We ran DFT (PBEsol) on Al3InP3As on Si2Ge5Sn at −1.6% strain, cation first and found that its size of the barrier's strain is 0.139 %.

We ran r2SCAN meta-GGA on GdSI in Pmmn and found that its magnetisation μ0M in r2SCAN is 0.00 T.

When BaPt2Ag2 in I4/mmm, No. 139 is calculated with DFT (PBE), the computed band gap is 0.00 eV.

When B33 HfNi(010) surface (nonmagnetic calculation) is calculated with r2SCAN meta-GGA, the work function is 3.97 eV.

We ran r2SCAN meta-GGA on Ni7Sb2 in C2/m, No. 12 and found that its energy of formation is -0.07 eV per atom.

We ran DFT (PBE) on ZrGeTe in Cmcm, No. 63 and found that its energy of formation is -0.79 eV per atom.

We ran VASP (HSE06 on PBE+U geometries) on Ga17In19N36 (5 nm thick) with Ba-O defects and found that its level above the valence edge is 0.6745 eV and its barrier to electron capture is 0.0922 eV.

When InAs with 47% GaAs, doped with 10^19.3 cm⁻³ Zn, grown at 850 °C with anion share 0.2 and 10^−1 bar of hydrogen, annealed at 400 °C is calculated with VASP (PBEsol), the log10 of the holes per cm³ is 19.30, the acceptor level is 0.0181 eV and the supersaturation is -0.550 eV.

We ran B3LYP-D3(BJ) on SiH2Cl2, 100 °C and found that its saddle energy on oxide is 0.45 eV and its reaction energy on oxide is -0.41 eV.

When Rb2Ta3S6 in P-62m, No. 189 (nonmagnetic calculation) is calculated with r2SCAN+rVV10, the energy of formation is -1.40 eV per atom.

When Er5Pt3(112) surface in I4/mcm, No. 140 is calculated with r2SCAN meta-GGA, the surface energy is 1.09 J/m².

When BaMnCuP2 in I-4m2 is calculated with r2SCAN+rVV10, the energy of formation is -0.86 eV per atom.

We ran DFT (PBE) on Lu2Nb2CN3 in R-3m, No. 166 and found that its energy of formation is -1.29 eV per atom.

We ran r2SCAN meta-GGA on AcRhN(102) surface in P42/mmc, No. 131 and found that its surface energy is 1.26 J/m².

We ran r2SCAN meta-GGA on Y2Al5C5 in P-6m2 and found that its density is 3.85 g/cm³, its energy above competing phases is 104 meV/atom, its cohesive energy is 5.70 eV/atom and its states at Fermi level is 0.14 per eV per atom.

We ran r2SCAN meta-GGA on Ba2AuAl(10-1) surface in P21/m, No. 11 and found that its work function is 2.58 eV.